DFT results

Crystal; Space group; Functional; Remark; Energy relative to the composition-weighted average of Li2ZrO3 and Li2HfO3 in their C2/c forms [meV atom⁻¹]
lithium hafnium zirconium oxide Li4HfZrO6; C2; WC; doubtful: it includes the strain energy of another functional's geometry; 0.014